r²SCAN gives a carbon–nitrogen defect pair (CO–NO) in bixbyite In2O3 (charge +3, C1 symmetry, local vibrational mode: the highest of 7, shared by the defect's C and N) (remark: its lab check passed, but had no case like this) a harm. freq. of 1522 cm⁻¹, a harmonic wavenumber after ¹⁴N → ¹⁵N isotopic substitution at the defect N atom of 1506 cm⁻¹ and a harmonic wavenumber ν̃ with the defect's carbon-12 atom replaced by carbon-13 of 1482 cm⁻¹.